Computed values

Calculations on the reaction Si-O + HCl → Si-Cl + H-O of one molecule with one Si-O bond in densified glassy SiO2 (at the bond with the lowest transition state found) with r2SCAN+rVV10 (remark: barely checked against measurements; the glass is a bond-switching model; probably about 0.2 eV too low, to judge by coupled cluster on molecules; a higher saddle may lie on the way) yield an activation barrier (from the molecule's lowest state beside the bond) of 0.62 eV.